Calculated properties

formula & method & magnitude of the imaginary vibrational frequency at the first-order saddle point [cm-1] & length of the C-H bond being cleaved at the first-order saddle point [angstrom] & length of the Si-O bond being cleaved at the first-order saddle point [angstrom] & internuclear distance of the partially formed Si-H bond in the activated complex [angstrom] \\
\hline
gas-phase reaction Si(NMe2)3(OEt) → SiH(NMe2)3 + MeCHO & PBE0-D3(BJ) & 410 & 1.399 & 2.267 & 1.625 \\